First-principles data

gaseous SiF(NHMe), name: fluoro(methylamido)silicon by binary-encounter-Bethe (BEB) theory on G0W0 levels//ωB97X-D3(BJ) (remark: not checked against measurements) → total electron ionization cross section at 10 eV 0.0616 Å², total electron ionization cross section at 12 eV 0.583 Å², total electron ionization cross section at 15 eV 1.42 Å², total electron ionization cross section at 20 eV 3.40 Å², total electron ionization cross section at 30 eV 6.41 Å², total electron ionization cross section at 50 eV 8.98 Å²
the reaction HCOOH* → HCOO* + H* on Ru(10-15) precovered with 8.9 CO per nm², 1.35 nm² cell by harmonic transition-state theory on optB88-vdW//rev-vdW-DF2 (remark: the same calculation in rev-vdW-DF2 missed its lab check on clean surfaces' barriers; the search may have missed a lower arrangement of the layer; any barrier to entering the layer is left out) → log10 of the reactive sticking coefficient at 300 °C, neglecting site blocking by the layer -0.4
rutile TiO₂ codoped with 1 Zn_Ti and 2 Sb_Ti per 16 f.u., space group P1, fully optimized lattice, most stable atomic arrangement found by r²SCAN+rVV10 (remark: not checked against measurements; the rutile cell can't hold a distortion that may lower it; its symmetry isn't settled) → largest deviation of O from its ideal lattice site 0.10 Å
Pca2₁ HfO₂ with 6.25% Gd on cation sites, compensated by vacancies on 1.56% of O sites, lattice-matched to the polar phase's (111) plane under -1% biaxial strain, own minimum-energy orientation, cation disorder from a single Hf₃₀Gd₂O₆₃ SQS by HSE06 on r²SCAN+rVV10 geometries (remark: not checked against measurements) → ΔE vs. polar Pca21 film 0.0 meV per formula unit
monoclinic hafnium(IV) oxide (space group P2₁/c, #14), F–S defect pair (F(O)–S(O)), lowest formation energy configuration for each q by HSE06 (remark: not checked against measurements) → lowest principal value of the force dipole tensor at defect charge q = +1, Fermi level at the top of the valence band (positive when it dilates the crystal) -1.2 eV, middle principal elastic dipole moment at charge +1, Fermi level at VBM (sign convention: positive expands the crystal) 9.4 eV, P_max(q = +1, EF = E_VBM), largest eigenvalue of the elastic dipole tensor (positive = expansion) 20.2 eV
SiIN(CH₃)₂ adsorbed on the (110) facet of tetragonal-phase MoSi₂ terminated by molybdenum and silicon by RPBE//rev-vdW-DF2 (remark: the same calculation in rev-vdW-DF2 missed its lab check; an adsorbate has partly split; some starts fell apart, so it may be short-lived) → ΔEf (references: CH₄(g), NH₃(g), SiH₄(g), HI(g), H₂(g)) 0.86 eV
otherwise H-covered Si(110), reaction SnH3* + H* → SnH2* + H2(g) (elimination from an adsorbed fragment; the group's H leaves with the other site's H) at two bonded surface atoms (Ge-SnH3 and Ge-H), 1.25 nm² cell by HSE06-D3(BJ)//r²SCAN+rVV10 with a CCSD(T) cluster correction (remark: not checked against measurements; the path's product lies well above the lowest) → backward activation energy from the adsorbed product complex 0.33 eV
wurtzite Al₀.₆₇Sc₀.₃₃N with substitutional Hf (8.33% of cations) and substitutional C (8.33% of anions), σ = 0, Al₂₈Sc₁₆Hf₄C₄N₄₄ SQS (one configuration), homogeneous P reversal, wurtzite → h-BN-like → inverted wurtzite by PBEsol (remark: the same calculation in r2SCAN+rVV10 missed its lab check; real films switch at far lower fields) → theoretical intrinsic coercivity from the steepest slope of the polarization-reversal path, forward 6.5 MV/cm, homogeneous-switching coercive field from the path's steepest slope, backward 4.8 MV/cm
(Na, Ta) co-substituted perovskite SrTiO₃ (1 Na on Sr sites and 1 Ta on Ti sites per 8 formula units), monoclinic Cm, one special quasirandom structure, stress-free, pseudocubic axes a ≤ b ≤ c by PBEsol on r²SCAN+rVV10 geometries (remark: not checked against measurements) → mean Z*aa(Sr) 2.53 e, mean Born effective charge Z*bb of Sr 2.54 e, mean Born effective charge Z*cc of Sr 2.54 e, mean Z*aa(Na) 1.14 e, mean Born effective charge Z*bb of Na 1.18 e, mean Born effective charge Z*cc of Na 1.18 e
Mo occupying an interfacial Si site in the coincidence-matched Si-terminated CoSi₂(111)/Ru(0001) heterostructure, 1 solute per 0.86 nm², 7:13 surface unit cell match, twist angle 5.2°, Ru strain 2% and 2% by r²SCAN (remark: not checked against measurements; an idealized interface, with no sites tried inside the Ru; the conductor would break within itself first) → E_seg,FS referenced to a substitutional solute in bulk CoSi₂, solute on the Ru fracture surface, negative if attractive 2.31 eV
amorphous multicomponent oxide with In, Ga and Zn cations in a mole ratio of 2:1:2, O atom (bonded to 1 In and 3 Zn; 3.34 Å from the defect) at an O vacancy holding one H (charge -1; as H on metal; the missing O was bonded to 1 Ga and 3 Zn; nearest metals Zn at 1.7 Å, Ga at 2.1 Å, Zn at 2.5 Å, Zn at 2.8 Å and In at 2.8 Å) by r²SCAN (remark: such values missed their lab check; a learned potential made the glass; it may ionize in a larger cell; metals trap two of the electrons, and in HSE06 such forms are almost never as stable as charge +1) → electric quadrupole coupling constant C_Q of the O-17 nucleus -2.64 MHz, electric field gradient asymmetry parameter 0.55
amorphous In-Ga oxide (In:Ga = 1:5), O atom (bonded to 3 Ga; 3.00 Å from the defect) at an O vacancy (charge 0; the missing O was bonded to 1 In and 2 Ga; nearest metals In at 1.8 Å, Ga at 1.8 Å, Ga at 3.0 Å, Ga at 3.1 Å and Ga at 3.5 Å) by r²SCAN (remark: not checked against measurements; a learned potential made the glass; with the core hole its sign may differ) → O 1s XPS binding energy shift (initial-state approximation) referenced to the mean of all O sites in the defect-free film 0.03 eV, O 1s binding energy shift without final-state effects, relative to the same atom in the absence of the defect 0.03 eV